DFT results

alpha-cristobalite SiO2 (101) surface, single silanol coverage 4.9 /nm², reaction O-TaCl4* + NH3 → O-TaCl3(NH2)* + HCl (co-reactant's ligand exchange; following O-H* + TaCl5 → O-TaCl4* + HCl; the grafted Ta is bonded to one O and one OH of the surface), A = 1.63 nm² per surface cell by r2SCAN+rVV10 => lower limit of the transition-state imaginary frequency 36 cm^-1
underdense amorphous InGaZnO4 of density 5.53 g/cm³, In atom (bonded to 5 O; to 6 O without the defect; 2.59 Å from the defect) at an O vacancy holding one H (charge +1; as H on metal; the missing O was bonded to 2 In, 1 Ga and 1 Zn; nearest metals Ga at 1.8 Å, In at 2.2 Å, In at 2.6 Å, Zn at 3.6 Å and Zn at 3.7 Å) by r2SCAN (remark: such values missed their lab check, which had only other elements; a learned potential made the glass; includes a lasting rearrangement of the glass) => C_Q(¹¹⁵In) -209 MHz, asymmetry parameter η of the electric field gradient tensor 0.80
H-Si(110) surface with each top Si atom singly terminated, etch step (*Si)(*SiH)2SiH + H2O(g) → (*Si)(*SiH)2Si(OH) + H2(g) (H2O replacing H), simulation cell of 1.25 nm² by r2SCAN+rVV10 => Δμz per cell (TS − initial surface, z pointing out of the surface) 0.08 e Å, partial atomic charge (Hirshfeld) of the reacting Si in the transition structure 0.13 e, partial atomic charge (Hirshfeld) of the reacting O in the transition structure -0.17 e, shift in the out-of-plane dipole per cell relative to the pre-step surface (positive toward vacuum, after reaction and loss of any volatile product) -0.06 e Å
RuO4 on Ru(0001) with 7.9 preadsorbed H atoms per nm², in-plane cell area 1.02 nm² by RPBE//rev-vdW-DF2 (remark: the same calculation in rev-vdW-DF2 missed its lab check on clean surfaces; an adsorbed state may be short-lived; it may split as it lands) => energy of adsorption (negative = exothermic) -2.34 eV
a-HfO2 surface, OH coverage 6.7 nm⁻², reaction O-H* + Ti(OiPr)4 → O-Ti(OiPr)3* + iPrOH (first ligand exchange), A = 1.19 nm² per surface cell by r2SCAN+rVV10 (remark: this method missed its lab check on barriers; crowded by its periodic images; one patch of a glass that a learned potential made) => surface reaction barrier from the adsorbed reactant, E_act 0.47 eV, transition-state energy relative to the separated reactants -2.17 eV, Eb,rev referenced to the adsorbed products 0.21 eV